1. SnZrMoHfSe8 [P-1]: rev-vdW-DF2 theoretical energy band gap 0.0 eV
2. Cu5Rh(010) [C2/m], 3.6 Å film: GAM theoretical energy band gap 0.0 eV
3. Cs2Sb(100) [Pnma], 16.0 Å film: hybrid DFT (HSE06) theoretical energy band gap 0.3 eV
4. CdFrP(101) [P4/nmm], 8.0 Å film: DFT (PBEsol) theoretical energy band gap 0.3 eV